Simulation summary

Within a fit to the RPA's screening (on r²SCAN's bands), MgI2 [P42/nmc, tetragonal] is found to have an inverse screening radius of 1.13 Å⁻¹.
TlBiCl6 [C2/m, monoclinic] was studied in a fit to the RPA's screening (on r²SCAN's bands), where its inverse screening radius equals 1.18 Å⁻¹.